Q: What does DFT (PBE) give for ordered Hf0.25Zr0.75S2 in P1, no. 1 (remark: doubtful: it includes the strain energy of another functional's geometry)?
A: The mixing energy relative to ZrS2 and HfS2 in the Pca21 structure is 0.043 meV atom⁻¹.